DFT results

ZrSi5C6 (space group P3m1) by SCAN (remark: doubtful) → direction-averaged hole mass mh (harmonic mean) 0.580 m₀
In3Ga5Se8, sheet, +2% biaxial strain in its plane by GGA-PBE → direction-averaged hole mass mh (harmonic mean) 2.960 m₀, strain energy 6.029 meV per atom, average in-plane stress (tensile positive) 1.367 N/m
PbZnO2 (space group P4/nmm) by LDA → direction-averaged hole mass mh (harmonic mean) 0.806 m₀
PbAl2ZrO6 (space group P4/mmm), at the lattice parameters of BaAl2ZrO6 by SCAN (remark: doubtful) → direction-averaged hole mass mh (harmonic mean) 1.852 m₀
GeSi4C5 (space group R3m) by GGA-PBEsol → direction-averaged hole mass mh (harmonic mean) 0.581 m₀
MgZnSe2 (space group P3m1) by GGA-PBE → direction-averaged hole mass mh (harmonic mean) 0.346 m₀, Voigt–Reuss–Hill shear modulus 19.64 GPa, polycrystalline Young's modulus (Hill) 52.11 GPa, elastic constant C11 77.78 GPa, elastic constant C12 38.76 GPa
MgCd4ZnS6 (space group P3m1), +2.4% equibiaxial strain in (10-10), other strain components zero by GLLB-SC → direction-averaged hole mass mh (harmonic mean) 0.579 m₀
Mg2ZnO3 (space group C2/m) by PBE+D3(BJ) → direction-averaged hole mass mh (harmonic mean) 1.419 m₀
Ca2Bi2Se5 (space group P-3m1) by LDA (VWN) → direction-averaged hole mass mh (harmonic mean) 0.347 m₀
Rb4PtNiH4 (space group P4/mmm), on the lattice of K4PtNiH4 by GGA-PBEsol (remark: doubtful: the gap is so narrow that the bands may be inverted) → direction-averaged hole mass mh (harmonic mean) 2.845 m₀
K4AgAuSbAs (space group Cm), (001) in-plane biaxial strain of +1.5% by GGA-PBEsol → direction-averaged hole mass mh (harmonic mean) 1.382 m₀, strain energy 1.652 meV per atom, average in-plane normal stress (+ tensile, − compressive) 0.569 GPa
GaAl3N4 (space group P-43m), (001) in-plane biaxial strain of +1.6% by PBE+D3 → direction-averaged hole mass mh (harmonic mean) 0.618 m₀
PbGeO2 (space group Cm), at 0.5 GPa by rev-vdW-DF2 → direction-averaged hole mass mh (harmonic mean) 3.116 m₀
Hf2ZrSiO8 (space group P2), at the lattice parameters of Hf2ZrTiO8 by r²SCAN (remark: doubtful) → direction-averaged hole mass mh (harmonic mean) 3.736 m₀
Mg2Cd2SSeTe2 (space group Pmm2), (001) in-plane biaxial strain of -0.5% by r²SCAN (remark: doubtful) → direction-averaged hole mass mh (harmonic mean) 0.371 m₀
YAlGa2N4 (space group I-4) by r²SCAN → direction-averaged hole mass mh (harmonic mean) 1.742 m₀
lonsdaleite Si, +2.4% [0001] uniaxial strain, lateral dimensions fixed by LDA → direction-averaged hole mass mh (harmonic mean) 0.262 m₀, strain energy 7.404 meV per atom, applied uniaxial stress (σ > 0 for tension) 4.928 GPa; vs experimental value: unstrained Si (diamond, Fd-3m): hole mass = 0.52 m_e (300 K)
PbS, atomically thin sheet by PW91 → direction-averaged hole mass mh (harmonic mean) 0.179 m₀
Pb4Sn2Nb2O13 (space group Imm2) by GGA-PBEsol → direction-averaged hole mass mh (harmonic mean) 1.157 m₀
ScZnAlO4 (space group R3m), -3% biaxial strain in the (0001) plane, other dimensions held by GGA-PBEsol (remark: doubtful) → direction-averaged hole mass mh (harmonic mean) 1.786 m₀
Pb2TiSnO6 (space group Fm-3m) by LDA → direction-averaged hole mass mh (harmonic mean) 0.509 m₀
K4SbNbO6 (space group P3) by GGA-PBE (remark: doubtful) → direction-averaged hole mass mh (harmonic mean) 6.628 m₀
Sn4PtS10 (space group P-3m1) by LDA → direction-averaged hole mass mh (harmonic mean) 1.865 m₀
SrAgSH (space group P4/nmm), at the lattice parameters of SrAgSF by BLYP → direction-averaged hole mass mh (harmonic mean) 0.957 m₀
Ca2TiSnO6 (space group P4/mmm) by GGA-PBEsol → direction-averaged hole mass mh (harmonic mean) 1.132 m₀
SnGeSi2O8 (space group P1) by PW91 → direction-averaged hole mass mh (harmonic mean) 3.086 m₀
rutile ZnF2 (space group P4_2/mnm) by GLLB-SC (remark: doubtful) → direction-averaged hole mass mh (harmonic mean) 1.765 m₀
orthorhombic ZnSiN2 (space group Pna2_1), (001) in-plane biaxial strain of +0.5% by r²SCAN → direction-averaged hole mass mh (harmonic mean) 1.140 m₀, strain energy 0.709 meV per atom, average in-plane normal stress (+ tensile, − compressive) 2.377 GPa
LaTa3O9 (space group C2/m), +2% uniaxial strain along [010] by rev-vdW-DF2 → direction-averaged hole mass mh (harmonic mean) 1.585 m₀
In2Ga3Al3N8 (space group Pm), (001) in-plane biaxial strain of -2% by mBJ → direction-averaged hole mass mh (harmonic mean) 0.844 m₀
Ca3SiS (space group P3m1) by GGA-PBEsol (remark: doubtful) → direction-averaged hole mass mh (harmonic mean) 0.764 m₀
Ba2ZrPbO6 (space group I4/m) by GGA-PBEsol (remark: doubtful) → direction-averaged hole mass mh (harmonic mean) 2.686 m₀